Computed values

NaGdSe2 (space group R-3m), (11-20) surface, 8.3 Å film by HSEsol → net magnetic moment μ 1.75 μ_B/atom
Ti₂TaSi₆(001) surface (space group #21), film thickness 6.5 Å by DFT-PBEsol → surface formation energy 2.23 J/m^2
TiHfZr7 (space group P-6m2) by DFT-PBEsol → volume per atom 21.4 Å3/atom
SrMgZn (space group P-6m2), (11-20) surface, 9.6 Å film by DFT (r2SCAN) → surface formation energy 0.69 J/m^2
BaAg₂In₂ (space group #67), substitutional cesium impurity at the barium site (Cs_Ba), 1 of 6 replaced by DFT (r2SCAN) → D(E) averaged from about 0.4 eV below to about 0.4 eV above E_F 0.562 states/eV per atom
CuGaBr₄ (space group #82), substitutional chlorine impurity at the bromine site (Cl_Br), 1 of 20 replaced by MACE-MPA-0 (machine-learned potential) → substitution energy E_sub -0.29 eV
SbN₂F₅ (space group #71), substitutional arsenic impurity at the nitrogen site (As_N), 1 of 8 replaced by r2SCAN+D3(BJ)-ATM → substitution energy E_sub 2.86 eV
Ir₂ZnGa (space group #123) by r2SCAN+SOC → volume per atom 13.6 Å3/atom
InSiTe3 (space group P-31m), Rh substituting for Te, 5.56% Rh by DFT (LDA) → theoretical largest eigenvalue gap in the neighborhood of the Fermi level 0.302 eV, theoretical energy gap between occupied and unoccupied states 0.000 eV
PtPd₂Te₃Se₃, neutral selenium vacancy defect (Vac_Se) in a sheet, 36 atoms/cell by hybrid DFT (HSE06) → theoretical largest eigenvalue gap in the neighborhood of the Fermi level 0.461 eV, theoretical energy gap between occupied and unoccupied states 0.461 eV
ZrPd₄Zn₅(110) surface (space group #123), film thickness 4.3 Å by HSE12s (remark: doubtful) → D(E) averaged from about 0.2 eV below to about 0.2 eV above E_F 0.505 states/eV per atom
Pt2CuIn4 (space group R-3m), Pd substituting for Pt, 1 in 8 by optB88-vdW (remark: doubtful: it includes the strain energy of another functional's geometry) → substitution energy E_sub 0.20 eV
In₄AlP₄Sb(11-20) surface (space group #8), film thickness 6.3 Å by r2SCAN+D3(BJ) (remark: doubtful: it includes the strain energy of another functional's geometry) → surface formation energy 0.76 J/m^2
Sr3Fe2O7 (space group I4/mmm), N substituting for O (site 1 of 3), 1 in 28 by DFT (r2SCAN) → lattice parameter a 3.833 Å, unit-cell parameter c 20.01 Å, doped-site bond distance d_avg, averaged over the 2 nearest neighbours 1.858 Å, per-atom volume change ΔV/V_0 -0.371 %
CsCl₂(010) surface (space group #12), film thickness 4.7 Å by HLE16 → electron affinity (EA) 5.22 eV
Sr₂CaP₂O₈ (space group #166), substitutional arsenic impurity at the phosphorus site (As_P), 1 of 8 replaced by hybrid DFT (HSE06) → theoretical largest eigenvalue gap in the neighborhood of the Fermi level 7.160 eV, theoretical energy gap between occupied and unoccupied states 7.160 eV
Mg2Cd2HgS5 (space group Cm), (010) surface, 8.2 Å film by DFT (r2SCAN) → surface formation energy 0.49 J/m^2
MgSc₅Ir₄(110) surface (space group #123), film thickness 4.4 Å by hybrid DFT (HSE06) (remark: doubtful) → D(E) averaged from about 0.2 eV below to about 0.2 eV above E_F 0.502 states/eV per atom
PdNi2Zn3 (space group P4/mmm) by hybrid DFT (HSE06) → D(E) averaged from about 0.2 eV below to about 0.2 eV above E_F 0.212 states/eV per atom
MgSc₂Se (space group #166) by DFT (r2SCAN) → volume per atom 23.0 Å3/atom
LaCu₆In₆ (space group #12), substitutional lead impurity at the indium site (Pb_In) (site 2 of 3), 1 of 12 replaced by HSE12 → D(E) averaged from about 0.4 eV below to about 0.4 eV above E_F 0.222 states/eV per atom
Ge3Si3C4 (space group C2), Sn substituting for Si (site 3 of 3), 1 in 15 by DFT (r2SCAN) → D(E) averaged from about 0.4 eV below to about 0.4 eV above E_F 0.120 states/eV per atom
Ba₂CaRuO₆ (space group #87) by HISS (remark: not the ground state) → D(E) averaged from about 0.4 eV below to about 0.4 eV above E_F 0.006 states/eV per atom, maximum local spin moment 1.220 μ_B
Sr3MgIn2, (110) film, about 9 Å thick, with Sn for the outermost In by DFT-PBEsol → theoretical band gap 0.00 eV